Within DFT (PBEsol), the band of the antisymmetric B-H stretch of BH2 bonded to two Ge (one mode per cell) at the reacting site after the step BH3(g) → BH2* + H* (at the two atoms of one dimer (bare Ge and bare Ge)) on clean 2×1-reconstructed Si(001) surface (lateral cell size 2.4 nm²) (remark: not checked against measurements; the product may have lower forms) is found to have a surface-normal component of the infrared intensity per cell of 0.0 km/mol.